Calculated properties

Crystal  Space group  Theory  Result
Li4Ge3Te6  C2, #5  r²SCAN+rVV10  density ρ 4.92 g/cm³; ΔE vs. competing phases 41 meV per atom; cohesion energy 3.13 eV atom⁻¹
TlAsF4  P2_1/m, #11  DFT-r2SCAN  density ρ 5.48 g/cm³; ΔE vs. competing phases 19 meV per atom; cohesion energy 3.56 eV atom⁻¹
BaCl4  I4_1/amd, #141  r²SCAN+rVV10  total magnetic moment per atom 0.00 μ_B/atom
CaAl  Pm-3m, #221  r²SCAN, from the optical spectrum  ωp,intra 5.98 eV